Calculated properties

## cinnabar mercuric telluride, +1% biaxial strain in the (11-20) plane
DFT-r2SCAN results
lowest ω_opt(Γ) (< 0 if imaginary): 20.20 1/cm

## Al2In3LaTe6 (space group Cm, No. 8)
vdW-DF3-opt1 results
remark: doubtful: it includes the strain energy of another functional's geometry
LaInTe2–AlInTe2 mixing energy (R3m endmembers as reference): 43.36 meV/atom